A Fe-for-Sn substitution in tetragonal rutile SnO2 (net spin 3 μB at charge +1 and 4 μB at charge 0) was studied in HSE06 hybrid DFT (remark: a lower electronic state was found; such energies were too low in their lab check), where its vertical emission energy if radiative (electron capture at charge +1) equals 1.36 eV and its vertical photoionization energy (hole release from charge +1) equals 1.50 eV.
Within rev-vdW-DF2, the band of the antisymmetric W-O stretch of O bonded to Mo and three W (one mode per cell) at the reacting site after the step MoO2Cl* → MoO2* + Cl* (earlier: MoO2Cl2 dissociates at its bond to Cl) on bare W(110) surface (1.1 nm² cell) (remark: not checked against measurements; other bonds also changed, which the equation doesn't show; the product may have lower forms) is found to have an infrared intensity (per cell, field normal to the surface) of 0.1 km/mol.
Within RPBE//rev-vdW-DF2, CHCHCH* dissociation into C2H2* and CH* on Rh(100) is found to have an activation barrier from the adsorbed reactant of 0.97 eV.
the reaction AlH3(N(CH3)3)* → AlH3* + N(CH3)3* on Al-terminated RuAl(100) precovered with 2.5 Me-amd per nm² (1.61 nm² cell, Me-amd: N,N'-dimethylacetamidinate) was studied in harmonic transition-state theory on RPBE//rev-vdW-DF2 (remark: only an estimate, as no saddle converged; may be too fast, as any rise to the separated fragments isn't counted), where its log10 of the forward rate constant in s⁻¹ (200 °C) equals 13.0, its log10 of the forward rate constant in s⁻¹ (300 °C) equals 13.1 and its log10 of the forward rate constant in s⁻¹ (400 °C) equals 13.1.
GaCl3/Si(111):H, with each top-layer Si bonded to a single H (coverage 0.87 per nm², intact) was studied in r2SCAN+rVV10, where its net Bader charge on the adsorbate equals -0.11 e and its vacuum level shift on adsorption equals 0.77 eV.
The band of the antisymmetric C-H stretch of CH2 bonded to two C (one mode per cell) at the reacting site before the step O-Ru(EtCp)* + N2H4 → O-Ru(NHNH2)* + EtCpH (earlier: Ru(EtCp)(dmpd) binds at O-H and loses dmpd as Hdmpd; dmpd = 2,4-dimethylpentadienyl) on α-cristobalite SiO2(101) surface with 4.9 single silanol groups per nm² (1.6 nm² cell) was studied in GGA-PBEsol (remark: another conformer than in r2SCAN+rVV10), where its mean length of the stretching bonds equals 1.107 Å.
Within ωB97X-D3(BJ), the gas-phase oxidative addition Rh(EtCp) + H2O → RhH(EtCp)(OH) is found to have a Hirshfeld charge on the Rh in the first reactant of 0.23 e, a O-H distance (reacting bond in the second reactant) of 0.96 Å, a O-H Mayer bond order (reacting bond in the second reactant) of 1.00 and a Hirshfeld charge on the O in the second reactant of -0.33 e.
Interstitial Ni in alpha-Al2O3 (R-3c, no. 167) (charge +3, spin 1/2, about Ci symmetry) was studied in r2SCAN on HSE06 geometries, where its net spin on all the Al atoms equals 0.00 electrons, its net spin on all the Ni atoms equals 0.79 electrons and its net spin on all the O atoms equals 0.21 electrons.
a freestanding (100)-oriented tetragonal Hf0.5Zr0.5O2 (P42/nmc) thin film with a thickness of 8 cation layers (indexed on a 3.6 × 3.6 × 5.2 Å cell, Hf and Zr in alternate planes, with 5 H2O taken up on each face per 37 Å² cell) was studied in one-shot HSE06 on r2SCAN+rVV10 orbitals and geometries (remark: not checked against measurements; it may have no barrier to the lower form; only metastable), where its energy relative to the bulk monoclinic (P21/c) phase and free H2O at 0 K equals -43.6 meV per cation.
the aqueous cleavage of the Sn-O bond of SnF3-OSn(OH)3 (a cluster model of SnO2) by acid hydrolysis with H3O⁺ (3 further explicit waters, etchant at 1 mol/L, hydrolysis) was studied in LC-ωPBE-D3(BJ)/SMD//B3LYP-D4 (remark: this method missed its lab check; the metal has fewer neighbors than in many solids, so may react far more easily than its film; the metal may hold too few waters; ωB97M-V's barriers on metals are below measured ones; forms with a further bridge, which can be much lower, were left out), where its Gibbs energy barrier at 25 °C (largest rise from the reactants or any minimum reached first) equals 65.5 kJ/mol and its log10 of the Eyring rate per bond in s⁻¹ (25 °C, 1 mol/L of etchant) equals 1.3.
A Sc-for-Zr substitution paired with a Ta-for-Zr substitution in monoclinic ZrO2 (P21/c, no. 14) (charge 0, atom: Sc with 7 O at 2.06 to 2.39 Å, part of the defect) was studied in r2SCAN meta-GGA, where its Bader charge of Sc (ground state) equals 2.12 e.
Within optB88-vdW//rev-vdW-DF2, the reaction Al(Me-amd)(CH3)2* → Al(CH3)2* + Me-amd* on Al/Cu-terminated η2-CuAl(001) (axes b < c < a) (Me-amd: N,N'-dimethylacetamidinate) (remark: this method puts whole depositions too far uphill) is found to have a reaction energy (each species adsorbed separately) of 0.04 eV.
Within DD-PBE0 on HSE06 geometries, interstitial Pt in wurtzite GaN (P63mc, no. 186) (charge +3, spin 1/2, about C1 symmetry, nucleus: Pt with 6 N at 2.05 to 2.40 Å and 4 Ga at 2.40 to 2.71 Å, part of the defect and with the most spin) (remark: this charge is never the stable one) is found to have a net spin on the atom (in its Voronoi cell) of 0.461 electrons.
Within binary-encounter-Bethe (BEB) theory on G0W0 levels//ωB97X-D3(BJ), gaseous Zr(OtBu)3 (name: tris(tert-butoxo)zirconium) (remark: not checked against measurements) is found to have a total electron-impact ionization cross section at 50 eV of 43.6 Å², a total electron-impact ionization cross section at 70 eV of 46.2 Å², a total electron-impact ionization cross section at 100 eV of 45.1 Å², a total electron-impact ionization cross section at 200 eV of 35.9 Å², a total electron-impact ionization cross section at 500 eV of 21.1 Å² and a total electron-impact ionization cross section at 1000 eV of 12.8 Å².
Within HSE06 on r2SCAN geometries, an O atom (bonded to 2 In and 2 Zn; 2.17 Å from the defect) at an O vacancy holding two H (charge +2; as one H on metal and a hydroxyl; the missing O was bonded to 4 In; nearest metals In at 2.2 Å, In at 2.2 Å, In at 2.5 Å, Zn at 3.0 Å and In at 3.1 Å) in a-In–Ga–Zn–O with cation ratio In:Ga:Zn = 2:1:3 (remark: such values missed their lab check; a learned potential made the glass; includes a lasting rearrangement of the glass) is found to have a quadrupole coupling C_Q of ¹⁷O of -2.55 MHz.
An N atom (bonded to 1 Al at 1.89 Å and 3 Ga at 1.95 to 1.96 Å; 3.2 Å from the defect's centre; 1.0 Å into the Al0.25Ga0.75N from the interface at the Ga face (0001) of GaN) at an N vacancy (charge 0; spin moment 1 μB; 1.6 Å into the GaN from the interface at the Ga face (0001) of GaN) in a stack of pseudomorphic Al0.25Ga0.75N/GaN(0001) was studied in HSE06 ΔSCF (remark: atoms' shifts narrowly missed their lab check; one small model of the interface; the alloy is an ordered stand-in; the mean of any spin-split line; includes this model's interface dipole), where its core-level N 1s binding-energy shift (relative to the mean line inside the GaN without the defect) equals -0.20 eV.